Calculated properties

1. thermal ALD of Rh on Rh(211) from Rh(MeCp)(chd), then HCOOH, doses: 10 Pa for 2 s then 100 Pa for 10 s, with 5 s purges, chd: 1,3-cyclohexadiene: a mean-field microkinetic model on RPBE//rev-vdW-DF2 (worse than guessing on published processes) (remark: this model missed its lab check; every site acts as a step edge in the model; the precursor already loosens a ligand as it lands; the model has no sink for the precursor's carbon, so any that stays limits growth; unlimited, CVD-like growth from an endless supply of gas, with solid C favoured) net Rh deposition per ALD cycle at 100 °C 0.40 atoms/nm², net Rh deposition per ALD cycle at 200 °C 0.30 atoms/nm²